| crystal | symmetry | system | theory | remark | result | experiment |
|---|---|---|---|---|---|---|
| TaWC2 | R-3m, rhombohedral | +3.6% uniaxial strain along [0001] | PBE | - | lattice parameter a 3.103 Å; c 15.86 Å; crystal density 14.65 g cm⁻³; mean nearest-neighbour (NN) spacing 2.220 Å; shortest Ta–X distance (X in the first shell) 2.238 Å; longest Ta–X distance (X = first-shell neighbor) 2.238 Å | - |
| ordered Al0.5Ga0.5P | P-4m2, tetragonal | -0.75% uniaxial strain along [110] | PET-OMAD-S (machine-learned potential) | - | min. optical phonon freq. at Γ (imag. as negative) 110.7 cm^-1 | - |
| Pb3SeO6 | Cmcm, orthorhombic | at 3 GPa | r²SCAN+rVV10 | - | volume 17 Å3/atom | - |
| MnCoNi2 | Pmmm, orthorhombic | -3% uniaxial strain along [001] | MEAM (force field) | - | volume 11 Å3/atom | - |
| Ge3HfF10 | Pmmm, orthorhombic | - | SevenNet-0 (machine-learned potential) | - | volume 12 Å3/atom | - |
| Bi-II | - | - | WC | doubtful: it includes the strain energy of another functional's geometry | ΔE (vs. Cmce phase) -14.00 meV per atom | - |
| Pd | Fm-3m, cubic | - | r²SCAN | - | crystal density 11.79 g cm⁻³; mean nearest-neighbour (NN) spacing 2.767 Å; lattice parameter a 3.913 Å; average distance from the Pd site to its 12 nearest neighbors 2.767 Å | density = 12 g/cm³ (at STP), a = 3.89 Å (fcc) |
| Ge2Si2C | R3m, rhombohedral | -2% biaxial strain in the (0001) plane | PBE+D3(BJ) | - | density of electronic states g(E) within roughly 0.2 eV on either side of the Fermi level 0.195 states/eV per atom | - |